Computed values

Task: estimate the HSE06 on r2SCAN geometries result for Ni_Si substitutional defect in the Si core of a pure-edge Lomer dislocation in SiC (space group F-43m, #216) (Burgers vector 1/2⟨110⟩, line along ⟨110⟩, glide plane (001), core structure: 5/7 ring, one defect per 12.3 Å of line) (remark: the same calculation in r2SCAN missed its lab check in Si; the crystal between the cell's cores is strongly sheared).
Answer: segregation energy to the dislocation with E_F at VBM + 0.34 eV, sign chosen so that positive means attraction 1.65 eV and segregation energy to the dislocation with E_F at VBM + 2.18 eV, sign chosen so that positive means attraction 1.28 eV

Task: estimate the r2SCAN+rVV10//rev-vdW-DF2 result for the reaction Si3H8* → SiH3SiHSiH3* + H* on Ni/Si-terminated NiSi(111) precovered with 1.9 (EtCp) per nm² (1.54 nm² cell) (remark: the same calculation in rev-vdW-DF2 missed its lab check on clean surfaces' barriers).
Answer: activation barrier relative to the adsorbed reactant 0.06 eV, reverse E_a relative to isolated adsorbed products 1.39 eV and transition-state energy referenced to the vapor-phase reactant -0.73 eV

Task: estimate the r2SCAN result for a Zn atom (bonded to 4 O; 3.20 Å from the defect) at interstitial H (charge -1; as H on metal; nearest metals In at 1.8 Å, Zn at 1.8 Å, Zn at 2.8 Å, Zn at 2.9 Å and Zn at 3.0 Å) in amorphous In-Zn oxide (In:Zn = 1:5) (remark: not checked against measurements; a learned potential made the glass; usually not the lowest form at this charge; without the cell's charged background, about 0.2 eV higher per unit of positive charge; with the core hole its sign may differ).
Answer: initial-state Zn 1s core-level shift (CLS) from the mean Zn binding energy in the defect-free film -0.36 eV and initial-state Zn 1s core-level binding energy shift relative to the same atom in the defect-free structure -0.05 eV

Q: What does rev-vdW-DF2 give for SiH2Cl2 adsorbate on RuSi(110) in the CsCl structure, terminated by both Ru and Si, carrying 12.3 preadsorbed O per nm² (slab area 0.97 × 10⁻¹⁴ cm² per cell) (remark: this method missed its lab check on clean surfaces; the surface itself rearranges; it may split as it lands; an adsorbed state may be short-lived; the layer has a lower arrangement that the search missed; the search may have missed a lower arrangement of the layer; may include a further rebuilding of the surface; it binds differently on the clean surface)?
A: The shift in adsorption energy vs. the clean surface (positive if weaker) is 1.28 eV.

Task: estimate the optB86b-vdW on r2SCAN geometries result for Cd migration by the vacancy mechanism in TiTaN2 (space group I41/amd) (an ordered alloy, on N's site, paired with a vacancy of N) (remark: the same calculation in r2SCAN missed its lab check; diffusion in real samples may be far faster).
Answer: Q with thermal equilibrium vacancies (relative to N2) 4.30 eV

Q: What does LAK on r2SCAN geometries give for an O atom (bonded to 2 In and 1 Ga at 1.81 to 2.22 Å) in amorphous In-Ga-Zn-O (In:Ga:Zn = 3:2:1) (quenched, defect-free, sample ID 3) (remark: such values missed their lab check; a learned potential made the glass; the sign means little, as η is near 1)?
A: The C_Q (e²qQ/h) of ¹⁷O is 4.78 MHz.

Q: What does rev-vdW-DF2 give for RuCl(CO) adsorbed on Al/Ru-terminated RuAl(110)?
A: The Ru–C bond length in the adsorbate is 1.96 Å, the C–O bond length in the adsorbate is 1.25 Å and the Ru–Cl bond length in the adsorbate is 2.35 Å.

Task: estimate the r2SCAN result for a threefold-coordinated Ga with a dangling bond, bonded to two As and one O, near the interface of Al2O3 on the cation-terminated In0.5Ga0.5As(001) surface (0.5 Å into the In0.5Ga0.5As from interface 1, the upper cation-terminated (001) face of In0.5Ga0.5As against Al2O3, total charge 0, reaction: Ga-H + H2O → Ga-OH + H2) (remark: one path at one site in one model; the products have a lower arrangement; not checked against measurements).
Answer: reverse barrier 1.17 eV and ΔE = E_final − E_initial 0.00 eV

Task: estimate the r2SCAN result for an iridium atom occupying a gallium lattice site (Ir_{Ga}) in ordered Ga0.75Al0.25P (space group P-43m, #215) (alloy with ordered site occupancies) (remark: the spin is unsure).
Answer: unpaired-spin count for q = +2 0.0

Q: What does r2SCAN give for a tantalum atom occupying a zirconium lattice site next to a germanium atom occupying a zirconium lattice site (Ta_{Zr}–Ge_{Zr}) in monoclinic ZrO2 (charge state -1)?
A: The QTAIM charge of a single O atom 1.5 Å away from the defect centre is -1.27 e, the QTAIM charge of a single O atom 1.6 Å away from the defect centre is -1.29 e, the QTAIM charge of a single O atom 2.3 Å away from the defect centre is -1.30 e, the QTAIM charge of a single O atom 2.7 Å away from the defect centre is -1.34 e, the average net Bader charge of 2 oxygen atoms at a distance of 2.8 Å from the defect centre is -1.33 e and the QTAIM charge of a single O atom 3.0 Å away from the defect centre is -1.27 e.

Task: estimate the r2SCAN result for Ga at the coincidence interface of Cu(111) with O-terminated α-quartz SiO2(0001) (substituting on the most compressed Cu site, one solute atom per 0.66 nm², matched at 4:1 surface cells, rotated by 0°, SiO2 strained by 2.8% and 2.8%) (remark: not checked against measurements; an idealized interface, with no sites tried inside the SiO2).
Answer: dopant or impurity segregation energy, bulk Cu substitutional site as zero (negative if trapped) 0.07 eV

Task: estimate the LAK ΔSCF on r2SCAN geometries result for a Zn atom (with a share of the trapped electrons; neighbours O at 1.97, 2.03 and 2.11 Å; nearest metal In at 2.71 Å; 2.46 Å from the defect) at an O vacancy holding one H (charge -1; as H on metal; the missing O was bonded to 1 Ga and 3 Zn; nearest metals Zn at 1.7 Å, Ga at 2.1 Å, Zn at 2.5 Å, Zn at 2.8 Å and In at 2.8 Å) in amorphous In-Ga-Zn-O (In:Ga:Zn = 2:1:2) (remark: not checked against measurements; a learned potential made the glass; it may ionize in a larger cell; metals trap two of the electrons, and in HSE06 such forms are almost never as stable as charge +1; without the cell's charged background, about 0.2 eV higher per unit of positive charge).
Answer: Zn 2p core-level shift (CLS) from the mean Zn binding energy in the pristine film 0.17 eV

Task: estimate the r2SCAN result for Ir_i in amorphous Na2Si2O5 (charge state +3, averaged over the lowest-energy site in each cell) (remark: this method missed its lab check; a learned potential made the glass).
Answer: d_min(Ir–X), X = any neighbouring atom 1.91 Å

Q: What does TASK give for Al on Si's site near the interface of SiO2 on the polar faces of 4H-SiC (1.4 Å into the 4H-SiC from interface 2, the C face, (000-1), of 4H-SiC against SiO2, at a site bonded to 4 C) (remark: one site in one model; the same calculation in HSE06 missed its lab check)?
A: The (0/-1) charge transition level above the VBM of 4H-SiC is 0.68 eV.

Q: What does r2SCAN give for an osmium atom occupying a molybdenum lattice site (Os_{Mo}) in MoC (space group P-6m2, #187) (element-rich limits at μ_i = μ_i(pure element) or where a vacancy formation energy reaches zero, other compounds neglected) (remark: not checked against measurements)?
A: The solution energy of Os under Mo-rich conditions, relative to bulk Os is 0.82 eV and the solution energy of Os under C-rich conditions, relative to bulk Os is 0.39 eV.

Task: estimate the LDA result for a bilayer of GaSe-type GaInS2 (S-In-Ga-S from the bottom) on PtSe2 sliding from AbC AccA to AbC BaaB stacking (bottom-up stacking notation, uppercase anions, strained into a commensurate 1×1 cell) (remark: not checked against measurements).
Answer: peak interlayer shear stress out of AbC AccA stacking 466 MPa

Q: What does PBEsol give for the band of the bend of OH bonded to Si (the higher in wavenumber of 2 such; one mode per cell) at the reacting site after the step Mg-O-H* + Hf(NMe2)4 → Mg-O-Hf(NMe2)3* + HNMe2 (earlier: MgCp2 binds at O-H and loses Cp as CpH, then H2O replaces the grafted group's Cp with OH, releasing CpH) on hydroxylated α-cristobalite SiO2(101) (single silanols, 4.9 OH/nm²) (computational cell 1.6 nm² in area) (remark: such values missed their lab check in r2SCAN+rVV10; the product may have lower forms)?
A: The ν̃_harm is 1199 1/cm.

Q: What does r2SCAN on r2SCAN+rVV10 geometries give for a surface Co atom (bonded to 9 Co, and to O of the adsorbate; level with the adsorbate-free surface's top heavy atom; one of 3 alike) beside reacted SOCl2 (split into S (on Co), O (on Co) and 2 × Cl (on Co)) on bare (0001)-oriented cobalt surface (areal coverage of 1.19 per square nanometer) (remark: other products may be lower)?
A: The Bader effective charge of cobalt in the ground state is 0.29 e, the Bader charge on core-ionised Co, counting the hole's positive charge is 0.13 e, the ground-state spin moment on the cobalt atom is 1.91 μ_B and the local spin moment of Co in the presence of the core hole is 0.58 μ_B.

Task: estimate the optB88-vdW on rev-vdW-DF2 geometries result for an ordered monolayer of the silanetriol C18H40O3Si (O-H* + R-Si(OH)3 → O-Si(OH)2R* + H2O, R = octadecyl) on hydroxylated wurtzite ZnO(0001), with 5.6 bridging OH per nm² (3.7 molecules per nm², 2 per cell) (remark: this kind of calculation missed its lab check; the polar slab has an unscreened field; such changes were mostly too negative; the silanes aren't cross-linked; protons moved, so the layer isn't quite the equation's product; includes a rearrangement of the surface).
Answer: work function shift relative to the uncoated surface, from the vacuum potential step in the absence of band bending 2.10 eV

Task: estimate the r2SCAN ΔSCF on r2SCAN+rVV10 geometries result for a Br atom (bonded to H, and to Al of the surface; donating an H bond to F) of intact adsorbed HBr on AlN(0001), with three F for every four top Al atoms (coverage 1.00 per nm²) (remark: not checked against measurements; the slab has an unscreened polarization field; at best metastable, as a reacted form is lower; a bond of the surface opens).
Answer: Br 3d5/2 binding energy shift relative to Br bonded to H in gas-phase HBr -0.52 eV, Br 3d5/2 CLS in the initial-state approximation, relative to Br bonded to H in isolated HBr molecules 1.41 eV and electronic relaxation part of the bromine 3d5/2 XPS shift, referenced to Br attached to H in HBr vapour -1.93 eV

Task: estimate the LAK on r2SCAN geometries result for an O atom (bonded to 3 In and 1 Zn at 1.93 to 2.26 Å) in amorphous In-Ga-Zn-O (In:Ga:Zn = 3:1:1) (quenched, defect-free, sample ID 5) (remark: such values missed their lab check; a learned potential made the glass; the sign means little, as η is near 1).
Answer: C_Q (e²qQ/h) of ¹⁷O -2.56 MHz

Q: What does HSE06 on r2SCAN geometries give for Co_i in amorphous As2Se3 (Fermi level at the middle of the band gap) (remark: the same calculation in r2SCAN missed its lab check; a learned potential made the glass; the guest binds to a flaw of the glass in some cells; this method may prefer other sites)?
A: The minimum-energy charge state q is 0.00 e.

Q: What does DD-r2SCAN give for an iridium atom occupying a titanium lattice site (Ir_{Ti}) in rutile (TiO2) (total spin moment of 2 μB in the +1 charge state and 1 μB in the 0 charge state) (remark: depends on the cell's size; such values missed their lab check)?
A: The lattice relaxation energy in charge state +1, starting from the relaxed structure of charge state 0 is 0.71 eV, the Huang–Rhys factor in charge state +1, starting from the geometry of charge state 0 is 18, the effective mode energy in charge state +1, one-dimensional +1/0 configuration coordinate is 29 meV, the lattice relaxation energy in charge state 0, starting from the relaxed structure of charge state +1 is 0.68 eV, the Huang–Rhys factor in charge state 0, starting from the geometry of charge state +1 is 18 and the effective mode energy in charge state 0, one-dimensional +1/0 configuration coordinate is 29 meV.

Task: estimate the LAK with a full core hole on r2SCAN geometries result for the mean spectrum of 8 random O atoms in amorphous gallium-zinc oxide (2:1 Ga:Zn) (pristine structure from quench run 8, 1 eV line broadening, absolute energy scale set by the measured peak of ZnO) (remark: not checked against measurements; a learned potential made the glass).
Answer: O K-edge peak absorption cross section (single peak) 1.06 Mb